Computed values

Crystal  System  Theory  Remark  Result
adsorbate-free Ni(111)  surface Ni atom (bonded to H and 9 Ni, and to N of the adsorbate; 0.2 Å above the adsorbate-free surface's top heavy atom) beside the adsorbed product of the step N2H4 → NHNH2* + H* (N2H4 dissociates at a bond to H), adsorbed at a surface density of 1.20 × 10¹⁴ per cm²  RPBE ΔSCF on r2SCAN+rVV10 geometries  its calibration, in a metal, may not carry over; the product may have lower forms; about the mean of a spin-split line  binding energy of the Ni 2p3/2 photoemission line (zero at the Fermi level, calibrated using one measured line) 852.22 eV
clean NiSi(010) (Pnma setting, b the shortest axis)  surface Ni atom (bonded to 5 Si, and to Cl of the adsorbate; 0.2 Å above the adsorbate-free surface's top heavy atom) beside reacted WCl5 (split into Cl4W (on Ni and Si) and Cl (on Si)), adsorbed at a surface density of 0.89 × 10¹⁴ per cm²  PBEsol ΔSCF on r2SCAN+rVV10 geometries  its lab check passed, but had no case like this; the thin slab distorts; the surface is metastable, as it has a lower form; its calibration, in a metal, may not carry over; other products may be lower  binding energy of the Ni 2p3/2 photoemission line (zero at the Fermi level, calibrated using one measured line) 852.56 eV
(0001)-oriented β-Si₃N₄ with surface concentrations of 6.0 × 10¹⁴ NH₂/cm² and 6.0 × 10¹⁴ NH/cm²  Ni atom (in C5H5Ni; bonded to 2 C, and to 3 N of the surface) of the adsorbed product of the step N-H* + NiCp2 → N-Ni(C5H5)* + CpH, adsorbed at a surface density of 0.67 × 10¹⁴ per cm²  PBEsol ΔSCF on r2SCAN+rVV10 geometries  its lab check passed, but had no case like this; its calibration, in a metal, may not carry over; the product may have lower forms; less sure, as electrons probably drifted into a level that the hole pulls down; functionals disagree widely; less sure for a transition metal in a compound  binding energy E_b of the nickel 2p3/2 level with respect to the vacuum level of the surface without adsorbates (calibrated to one measured line) 856.84 eV